First-principles data

| formula | system | functional | remark | kinetic energy of the reflected argon atom [eV] | retained energy fraction of reflected Ar [%] |
|---|---|---|---|---|---|
| bare MgO(100) | one impact of a neutral 25 eV Ar atom, incident along the normal, aimed at a point 0.1 Å from the highest Mg atom, on a line that passes 0.10 Å from Mg at the top and 0.09 Å from O 2.1 Å below the top, slab at 0 K | r2SCAN molecular dynamics | not checked against measurements; the total energy wasn't well conserved; one trajectory, not a mean | 3.67 | 14.7 |
| Si0.5Ge0.5(100)-2×1 passivated with one chlorine atom per dimer atom | one impact of a neutral 50 eV Ar atom, incident at 75° from the normal, on a line that passes 1.85 Å from Cl 1.9 Å above the top and 1.08 Å from Cl 2.0 Å above the top, slab at 0 K | r2SCAN molecular dynamics | not checked against measurements; the error in the total energy is over a tenth of the energy lost; one trajectory, not a mean | 43.10 | 86.2 |